Simulation summary

r2SCAN molecular dynamics run on bare Pt(111) surface, one impact of a neutral 6.8 eV Xe atom, incidence angle 45° from the surface normal, impact parameters 1.59 and 1.69 Å to two top-layer Pt atoms, slab at 0 K (remark: not checked against measurements; one trajectory, not a mean) finished: kinetic energy retained by the reflected xenon = 3.93 eV, percentage of initial kinetic energy retained by the reflected xenon = 57.7 %, angle between the outgoing direction of the reflected Xe and the surface normal = 56 degrees, total scattering angle of reflected Xe with respect to the incident beam direction = 80 degrees